DFT results

Calculations on Ga14Mg12S14Se21Sn2 in P-3, #147 with HSE06+D3 yield an atomic volume of 22 Å³ per atom.
Calculations on CaNi2O5 in Pmmn, #59 with r2SCAN+U yield a ΔE_f of -1.3 eV atom⁻¹.
Calculations on a neutral lead vacancy (V_{Pb}) in BiPb2RbSe4 in R-3m, #166 with r2SCAN meta-GGA yield a vacancy-induced Δμ_tot of 0.00 μ_B.
Calculations on AlGaP2 in Pna2_1, #33 (carriers: holes) with HSE06 hybrid DFT yield a minimum effective mass of holes over all directions at the HSE06 level of 0.66 m_0, a maximum effective mass of holes over all directions with the HSE06 hybrid functional of 1.06 m_0, an assured hole density-of-states effective mass (HSE06) of 0.75 m_0, a N_v*K* for holes (HSE06) of 0.9, an assured valence-band Fermi surface complexity factor N_v*K* from HSE06 of 0.9 and a minimum same-k energy spacing between the topmost valence band and the next near the valence band maximum in HSE06 of 0.04 eV.
Calculations on Ba2Sr2Ti2Nb4O13 in Fmm2 with r2SCAN meta-GGA yield a net spin moment of 0.0 Bohr magnetons per atom.
With r2SCAN+U, we obtain for Cr5Mg6O24V in P2_1/m, #11 (remark: the magnetic order is undecided) a largest atom-resolved magnetic moment of 0.30 μ_B, a volume magnetization μ_0M of 0.03 T and an energetic preference for ferromagnetism over the lowest-lying alternative ordering of 0.0 meV per magnetic atom.
Calculations on the (011) surface of CuV2O6 in P21/c with r2SCAN meta-GGA yield an ionization potential of 7.3 eV.
With HSEsol, we obtain for Ag15Cd7CuGe8Se32Sr in P1, #1 a mass per unit volume of 5.73 g cm⁻³.
Calculations on Cl12CsH12N3Sn4 in I23, #197 with r2SCAN+rVV10 yield a ΔE_f of -1.0 eV atom⁻¹.
With RPBE, we obtain for a (2 0 -1)-oriented As3Bi4Se surface in Pm, #6 a γ_surf of 0.1 J m-2.
Calculations on KY2Th6Al14Te2 in R-3m with r2SCAN meta-GGA yield an atomic volume of 25 Å³ per atom.
Calculations on a (1 1 0)-oriented Al2CFe6 surface in Fm-3m, #225 with r2SCAN meta-GGA yield a workfunction of 4.2 eV.